1. diamond cubic Si (Fd-3m), S on Si's site next to Te on Si's site, charge +1, spin 1/2, about Cs symmetry, nucleus: Te with 3 Si at 2.56 to 2.57 Å, part of the defect, 4.04 Å from the atom with the most spin: HSE06 (remark: probably depends on the cell's size; sensitive to the k-mesh; the isotropic part lacks core polarization; in a test radical the isotropic part was over 25% off the all-electron value) isotropic ¹²⁵Te hyperfine coupling a -728 MHz, axial ¹²⁵Te hyperfine coupling b (A∥ = a + 2b) -6.73 MHz